r2SCAN+rVV10 run on CH3-functionalized Si(111) surface with one group bonded to each top-layer Si, band of the antisymmetric deformation of CH3 bonded to Si (18 modes per cell), 1.2 nm² cell (remark: not checked against measurements) finished: infrared intensity (per cell, field normal to the surface) = 0.0 km/mol
PBEsol run on α-cristobalite SiO2(101) with 4.9 single silanols per nm², band of the torsion of OH bonded to Si (one mode per cell) at the reacting site before the step Hf-O-H* + SiH(NMe2)3 → Hf-O-SiH(NMe2)2* + HNMe2 (earlier: HfCl4 binds at O-H and loses Cl as HCl, then H2O replaces the grafted group's Cl with OH, releasing HCl (three times)), 1.6 nm² cell (remark: not checked against measurements) finished: infrared intensity (per cell, field normal to the surface) = 4.4 km/mol
PBEsol run on (0001)-oriented β-Si3N4 with 6.0 NH2 and 6.0 NH surface species per nm², band of the rock of NH2 bonded to two Si (one mode per cell) at the reacting site after the step N-H* + MoCl5 → N-MoCl4* + HCl, 1.5 nm² cell (remark: not checked against measurements; other bonds also changed, which the equation doesn't show; the product may have lower forms; less sure, as it couples to atoms that were held) finished: infrared intensity (per cell, field normal to the surface) = 7.2 km/mol
r2SCAN+rVV10 run on a-InGaZnO4 with 6.9 surface OH sites per nm², band of the rock of CH3 bonded to C (mixed with the twist of CH2 bonded to C and Zn; the higher in wavenumber of 2 such; one mode per cell) at the reacting site after the step O-H* + ZnEt2 → O-ZnEt* + C2H6, 1.2 nm² cell (remark: not checked against measurements; one small patch, and a learned potential made the glass; noisy force constants; the product may have lower forms) finished: infrared intensity (per cell, field normal to the surface) = 0.0 km/mol